Calculated properties

| Formula | Space group | System | Functional | Result |
|---|---|---|---|---|
| luzonite-type InGa3As4 | - | - | DFT (r2SCAN) | volume 24.1 Å³ per atom |
| NaBiPI | R3m | lattice parameters set to AgBiPI values | DFT (LDA) | lowest optical phonon at the zone centre (negative if imaginary) 77.45 cm⁻¹ |
| Cd2AsF | R-3m | at 10 GPa | DFT (LDA) | volume 15.3 Å³ per atom |
| Sc2InGaSe6 | R3 | biaxially strained by +2% in the (0001) plane | hybrid DFT (HSE06) | calculated band gap 1.51 eV |